First-principles data

Task: estimate the HSE06 on r2SCAN+rVV10 geometries result for Hf0.5Zr0.5O2:(Y,P) in the polar Pca2₁ phase, on 6.25% and 6.25% of cation sites respectively (stress-free, one Hf14Zr14Y2P2O64 SQS, homogeneous ferroelectric reversal along the tetragonal-mediated path) (remark: not checked against measurements; the band's highest image may be no saddle; the tetragonal structure is distorted; the reversed state isn't stable).
Answer: barrier to reach the tetragonal phase 33.3 meV per formula unit

Task: estimate the r2SCAN+rVV10 result for Hf0.5Zr0.5O2:Gd (Pca2₁, 12.5% cation-site substitution, 3.12% of O sites vacant for charge balance) ((001) epitaxial film, biaxial strain of 0%, alloy modelled by one Hf14Zr14Gd4O62 SQS, spatially uniform switching via a tetragonal structure) (remark: not checked against measurements; the tetragonal structure is distorted; the reversed state isn't stable).
Answer: barrier to reach the tetragonal phase 25.6 meV per formula unit

Task: estimate the r2SCAN+rVV10 result for ZrO2:Gd (Pca2₁, 12.5% cation-site substitution, 3.12% of O sites vacant for charge balance) ((111) epitaxial film, biaxial strain of +2%, alloy modelled by one Zr28Gd4O62 SQS, spatially uniform switching via a tetragonal structure) (remark: not checked against measurements; the polar phase is strongly distorted; a more distorted form of the stress-free polar phase is lower; the tetragonal structure is distorted; the reversed state isn't stable).
Answer: barrier to reach the tetragonal phase 1.5 meV per formula unit